Calculated properties

r2SCAN+rVV10 gives Br1 Cl2 Sc1 Y1 (space group No. 12) a total (electronic + ionic) dielectric constant of 8.8.
When Bi1 O4 Ta1 (phase not stated) is measured, the static permittivity is 43.5 (ceramic, microwave frequency). r²SCAN gives Bi1 O4 Ta1 (space group No. 2) a total (electronic + ionic) dielectric constant of 52.7.